Calculated properties

Calculations on a Ge dangling bond (backed by two Ge and one O) near the interface of HfO2 on Ge(001) (0.4 Å into the Ge from interface 2, the lower (001) face of Ge against HfO2, total charge 0, reaction: among the atoms of Ge• + HF, a step that breaks Ge-O, O-Hf, O-Hf, O-Hf, Hf-O, Hf-O, Hf-O, O-Hf, O-Hf, O-Hf, O-H and Hf-F and forms Ge-F and Ge-H) with HSE06 (remark: one path at one site in one model; the start was held apart, and is no minimum; may include a change elsewhere in the stack; the path dips below its start; not checked against measurements) yield a relative energy of the initial state (zero: separated neutral dangling bond and HF gas molecule) of -0.61 eV.
With LC-ωPBE, we obtain for a Si dangling bond (backed by two Si and one O) near the interface of HfO2 on Si(001) (0.6 Å into the Si from interface 2, the lower (001) face of Si against HfO2, total charge 0, reaction: among the atoms of Si• + HF, a step that breaks Hf-F and O-Hf and forms Si-F) (remark: one path at one site in one model; the reactants have a lower arrangement; not checked against measurements) a relative energy of the initial state (zero: separated neutral dangling bond and HF gas molecule) of -0.53 eV.